First-principles data

| formula | space group | theory | formation energy per atom [eV/atom] |
|---|---|---|---|
| MgAl2GeN4 | I-42m | DFT-r2SCAN | -1.1 |